First-principles data

formula & system & theory & remark & result \\
\hline
the reaction RuO3* → RuO2* + O* on Ru(0001) precovered with 5.9 N per nm² & 1.02 nm² cell & optB88-vdW//rev-vdW-DF2 & this method puts whole depositions too far uphill & reaction energy (each species adsorbed separately) -0.38 eV \\
the reaction MoO(Cp)* → MoO* + (Cp)* on Mo(321) & - & r2SCAN+rVV10//rev-vdW-DF2 & this method puts whole depositions too far uphill & reaction energy (each species adsorbed separately) -0.42 eV \\
reaction Rh(CH3CH(CH2)CH3)F3* → Rh(CH3CH(CH2)CH3)F2* + F* on Al/Rh-terminated RhAl(110) & - & optB88-vdW//rev-vdW-DF2 & this method puts whole depositions too far uphill & reaction energy (each species adsorbed separately) -0.03 eV \\
reaction Mo((CH3)3CN)(N(CH3)2)2* → Mo(N(CH3)2)2* + (CH3)3CN* on Si-terminated tetragonal MoSi2(112) & - & optB88-vdW//rev-vdW-DF2 & this method puts whole depositions too far uphill & reaction energy (each species adsorbed separately) -0.78 eV \\
the reaction cyclo[CH(SiH3)CHCHCHCH]* → (Cp)* + SiH3* on Si/Ti-terminated C54-TiSi2(131) (axes a < b < c) & - & r2SCAN+rVV10//rev-vdW-DF2 & not checked against measurements & reaction energy (each species adsorbed separately) -1.32 eV \\
reaction Al(N(CH3)2)(EtCp)* → Al(EtCp)* + N(CH3)2* on Al-terminated RuAl(100) & - & rev-vdW-DF2 & this method puts whole depositions too far uphill & reaction energy (each species adsorbed separately) 0.90 eV \\
the reaction CH3* → CH2* + H* on W(110) & - & RPBE//rev-vdW-DF2 & not checked against measurements & reaction energy (each species adsorbed separately) -0.39 eV \\
the reaction HI* → H* + I* on Sc/Si-terminated ScSi(010) (axes c < a < b) & - & r2SCAN+rVV10//rev-vdW-DF2 & not checked against measurements; the program warned about an electronic state & reaction energy (each species adsorbed separately) -2.64 eV \\
CH$_3$CH$_2$CH$_2$CH$_2$(ads) → CH$_3$CH$_2$CH$_2$CH(ads) + H(ads) on the Rh(211) surface & - & RPBE//rev-vdW-DF2 & not checked against measurements & reaction energy (each species adsorbed separately) -0.17 eV \\
clean Si(001)-2×1, strained by −1.5% in its plane & reaction As (second layer) + Si (top layer) → As (top layer) + Si (second layer) (direct exchange between the top two layers; the two bonded atoms swap places directly, with no adatom or vacancy to help), 2.29 nm² cell & HSE06-D3(BJ)//r2SCAN+rVV10 & not checked against measurements; its electronic state is in doubt & reaction energy -0.98 eV \\
*Al(N(CH$_3$)$_2$)2Br → *Al(N(CH$_3$)$_2$)Br + *N(CH$_3$)$_2$ over γ-TiAl(110) (Al-terminated) & - & optB88-vdW//rev-vdW-DF2 & this method puts whole depositions too far uphill & reaction energy (each species adsorbed separately) 0.13 eV \\
C2(ads) → 2 C(ads) on Cu(111) & - & optB88-vdW//rev-vdW-DF2 & not checked against measurements & reaction energy (each species adsorbed separately) 3.19 eV \\
reaction AlCpCl* → AlCl* + (Cp)* on Al-terminated Al3Ti(110) & - & r2SCAN+rVV10//rev-vdW-DF2 & this method puts whole depositions too far uphill & reaction energy (each species adsorbed separately) 0.45 eV \\
fluorine-passivated α-Al$_2$O$_3$(0001) with 15.3 fluorine atoms per nm² & ligand transfer F* + Si(CH3)4 → CH3* + SiF(CH3)3, which hands CH3 to a top Al atom (originally bonded to 3 O and 3 F), 1.37 nm² surface cell & ωB97M-V//r2SCAN+rVV10 & not checked against measurements; a surface atom is also pulled from its site; the product has a lower form & reaction energy (from the separated reactants to the separated products) 2.52 eV; desorption energy of the gaseous product 0.84 eV \\
amorphous SiO$_2$ film surface with an areal OH density of 4.1/nm² & reaction O-H* + Ru(dmbd)(CO)3 → O-Ru(CO)3(dmbd·H)* (Ru(dmbd)(CO)3 = tricarbonyl(2,3-dimethylbutadiene)ruthenium) at a full inhibitor layer of (dimethylamino)trimethylsilane (bound by SiMe3(NMe2) + H* → SiC3H9* + C2H7N; 2.8 per nm²), 1.45 nm² supercell & rev-vdW-DF2//r2SCAN+rVV10 & not checked against measurements; one patch of a glass that a learned potential made; the slab has a lower form & reaction energy (from the separated reactants to the adsorbed products) 1.57 eV \\
loss of one H atom from adsorbed AlH$_2$I to the surface, forming AlHI* and H*, on Al-terminated CuAl$_2$(001) (θ phase) & - & optB88-vdW//rev-vdW-DF2 & this method puts whole depositions too far uphill & reaction energy (each species adsorbed separately) 0.14 eV \\
the reaction Ru(EtCp)* → Ru* + (EtCp)* on Ru/Si-terminated CsCl-type RuSi(110) & - & r2SCAN+rVV10//rev-vdW-DF2 & this method puts whole depositions too far uphill & reaction energy (each species adsorbed separately) 1.60 eV \\
bare (100) face of TiN & reaction imidazole → C3H3N2* + H* (by C-H scission, with the H going to the surface's N), 1.16 nm² supercell & rev-vdW-DF2//r2SCAN+rVV10 & not checked against measurements; its electronic state is in doubt & reaction energy (from the separated reactants to the adsorbed products) -0.23 eV \\
Si$_3$N$_4$ in non-crystalline form & reaction Si-N + HCl → Si-Cl + H-N of one molecule with one Si-N bond, for one 1.77 Å Si–N bond chosen for its low-energy transition state, attacked Si coordinated by 4 N, leaving N by 3 Si, Si–N–Si angles 108° and 123° to that bond & rev-vdW-DF2 on r2SCAN+rVV10 geometries & the same calculation in r2SCAN+rVV10 missed its lab check on reaction energies; a learned potential made the glass; the molecule splits at another bond first; the attacked bond doesn't fully break & reaction energy (from the free gas and the empty glass, negative if favourable) 1.40 eV \\
SiHF(ads) → SiH(ads) + F(ads) on the Ir(111) surface & - & optB88-vdW//rev-vdW-DF2 & not checked against measurements & reaction energy (each species adsorbed separately) 1.14 eV \\
amorphous HfO$_2$ film surface with an areal OH density of 6.7/nm² & reaction PH2(tBu) → PH(tBu)* + H* (PH2(tBu) = (tert-butyl)phosphine), 1.19 nm² supercell & optB88-vdW//r2SCAN+rVV10 & not checked against measurements; one patch of a glass that a learned potential made & reaction energy (from the separated reactants to the adsorbed products) 0.74 eV \\
the reaction Co(CO)3(NO)* → Co(CO)3* + NO* on Al/Co-terminated CoAl(110) & - & rev-vdW-DF2 & this method puts whole depositions too far uphill & reaction energy (each species adsorbed separately) -0.86 eV \\
reaction Ni(tmeda)* → Ni(CH3N(CH2)CH2CH2N(CH3)CH3)* + H* on Ni/Si-terminated NiSi(111) & tmeda: tetramethylethylenediamine & r2SCAN+rVV10//rev-vdW-DF2 & this method puts whole depositions too far uphill & reaction energy (each species adsorbed separately) -0.42 eV \\
the reaction MoH(NH3)Cp2* → MoHCp2* + NH3* on Mo/N-terminated β-Mo2N(001) & - & r2SCAN+rVV10//rev-vdW-DF2 & this method puts whole depositions too far uphill; the program warned about an electronic state & reaction energy (each species adsorbed separately) -0.51 eV \\